Calculated properties

Formula & Symmetry & Case & Theory & Remark & Result \\
\hline
niobium disulphide & - & As on the S site in a sheet, site fraction 1/24 & GAM & - & density of states within about 0.4 eV of the Fermi level 0.375 states/eV per atom \\
NbPd9Ag2 & P4/mmm & Li substituting for Ag, 1 in 4 & PBEsol & - & density of states within about 0.4 eV of the Fermi level 0.827 states/eV per atom \\
La2RhIn8 & Cmmm & Pb on the In site (site 1 of 3), site fraction 1/24 & r²SCAN+SOC & - & density of states within about 0.4 eV of the Fermi level 0.383 states/eV per atom \\
NbMoAl2 & P4mm & - & HSE06 & - & density of states within about 0.4 eV of the Fermi level 0.495 states/eV per atom; energy of mixing from MoAl and NbAl in the P4/nmm structure -2.873 meV/atom \\
delta-molybdenum mononitride & P6_3mc & Pd on the Mo site (site 1 of 2), site fraction 1/16 & LDA & - & density of states within about 0.4 eV of the Fermi level 0.407 states/eV per atom \\
Mn2Au4Pd3 & C2/m & - & AM05 & not the ground state & density of states within about 0.4 eV of the Fermi level 0.454 states/eV per atom; spin polarisation near the Fermi level -27.39 %; largest spin moment on one atom 3.927 μB \\
Mg3Ir3ZnGa2 & P-62m & Pt on the Ir site, site fraction 1/9 & PBEsol & - & density of states within about 0.4 eV of the Fermi level 0.301 states/eV per atom \\
Zr5In3 & P6_3/mcm & neutral O in an interstitial position, cell size N_atoms = 32 & MS0 & - & density of states within about 0.4 eV of the Fermi level 0.926 states/eV per atom \\
BaMg6Sn2 & P4/mmm & Al on the Mg site (14-fold site), site fraction 1/24 & r²SCAN+SOC & - & density of states within about 0.4 eV of the Fermi level 0.321 states/eV per atom \\
Rh2NiSn & Fm-3m & Pt on the Ni site, site fraction 1/8 & PBEsol & - & density of states within about 0.4 eV of the Fermi level 1.190 states/eV per atom; spin polarisation near the Fermi level -40.95 %; net spin moment of the cell 7.566 μB; largest spin moment on one atom 0.746 μB \\
L11 PtCu & R-3m & Mg on the Cu site, site fraction 1/16 & SOGGA & - & density of states within about 0.4 eV of the Fermi level 0.495 states/eV per atom \\
Ni6GaAl5 & Cmmm & - & HSE06 & - & density of states within about 0.4 eV of the Fermi level 0.319 states/eV per atom \\
A15 triniobium germanide & - & - & PBEsol & - & density of states within about 0.4 eV of the Fermi level 1.102 states/eV per atom \\
Ti2Ir6B & Fm-3m & - & HISS & - & density of states within about 0.4 eV of the Fermi level 0.255 states/eV per atom \\
Ge2Si5C5Sn2 & R3m & neutral antisite Ge on the Sn sublattice (site 1 of 2), cell size N_atoms = 42 & LDA & - & density of states within about 0.4 eV of the Fermi level 0.128 states/eV per atom \\
Ge9C & Cm & - & LDA & - & density of states within about 0.4 eV of the Fermi level 0.075 states/eV per atom \\
Pt6ZnSb & P4/mmm & neutral C in an interstitial position, cell size N_atoms = 32 & r2SCAN & - & density of states within about 0.4 eV of the Fermi level 0.380 states/eV per atom \\
ZrTa2Pt2Se10 & P-3m1 & neutral Pt vacancy, 45-atom cell & r2SCAN & - & density of states within about 0.4 eV of the Fermi level 0.334 states/eV per atom \\
FeAlGe & P42/mmc & Cu substituting for Fe, 1 in 8 & r²SCAN+rVV10 & - & density of states within about 0.4 eV of the Fermi level 0.523 states/eV per atom \\
Mg4Bi3 & I-43d & neutral Bi vacancy, cell size N_atoms = 28 & PBEsol & - & density of states within about 0.4 eV of the Fermi level 0.323 states/eV per atom \\
TiNb4TaC6 & P1 & neutral Nb vacancy (site 4 of 4), cell size N_atoms = 36 & HSE06 & - & density of states within about 0.4 eV of the Fermi level 0.238 states/eV per atom \\
TiAu4 & C2/m & - & LDA & - & density of states within about 0.4 eV of the Fermi level 0.724 states/eV per atom \\
Y3GaN & R-3m & Si on the Ga site, site fraction 1/7 & PBEsol & - & density of states within about 0.4 eV of the Fermi level 0.381 states/eV per atom \\
copper(II) aluminate spinel & - & Na on the Cu site, site fraction 1/4 & r2SCAN & - & density of states within about 0.4 eV of the Fermi level 0.271 states/eV per atom; spin polarisation near the Fermi level -85.42 %; net spin moment of the cell 4 μB; largest spin moment on one atom 0.823 μB \\
La2AuCu2 & P4/mbm & - & HSE06 & - & density of states within about 0.4 eV of the Fermi level 0.623 states/eV per atom \\
Ti7CuAl6 & P2/m & - & OFR2 & - & density of states within about 0.4 eV of the Fermi level 0.901 states/eV per atom \\
Au3Ag & Cmmm & Li substituting for Ag, 1 in 8 & LDA & - & density of states within about 0.4 eV of the Fermi level 0.270 states/eV per atom \\
Sc3Cu2Zn & P4/mmm & Al substituting for Zn, 1 in 4 & PBEsol & - & density of states within about 0.4 eV of the Fermi level 0.833 states/eV per atom \\
Ba2CuO2F2 & I4/mmm & neutral F vacancy, cell size N_atoms = 35 & HSE06 & - & density of states within about 0.4 eV of the Fermi level 0.074 states/eV per atom \\
TiVMoCo & P4mm & - & HISS & - & density of states within about 0.4 eV of the Fermi level 0.422 states/eV per atom \\
CaRhAl5 & P4/mmm & Na substituting for Ca, 1 in 4 & PBEsol & doubtful & density of states within about 0.4 eV of the Fermi level 0.370 states/eV per atom \\
TiTa2VSi8 & C2 & neutral antisite Ti on the Si sublattice (next to 2 Si, 4 Ta and 2 V), cell size N_atoms = 36 & LDA & - & density of states within about 0.4 eV of the Fermi level 0.477 states/eV per atom \\